Calculated properties

## tetragonal Ca$_{4}$Au$_{3}$Sb (calcium gold antimonide) (I4/mmm)
DFT (PBEsol) results
single-crystal elastic constant C33: 86.99 GPa
single-crystal elastic constant C44: 29.39 GPa
Poisson's ratio (Voigt–Reuss–Hill average): 0.284
speed of sound (longitudinal, polycrystalline): 3.470 km s⁻¹
v$_{t}$ (polycrystal): 1.907 km s⁻¹
θ$_{D}$^el: 219.6 K

## monoclinic intermetallic PdPt$_{2}$Al$_{4}$ (C2/m)
DFT (PBEsol) results
cell volume per atom: 15 A^3/atom